Calculated properties

According to PBEsol, Cu6AlSi [Pmm2, no. 25] has an atomic volume of 11.7 Å^3/atom.
According to PBEsol, HfWTi2Si4 [Pm, no. 6] (-1% strain applied along the [010] axis) has an atomic volume of 14.8 Å^3/atom.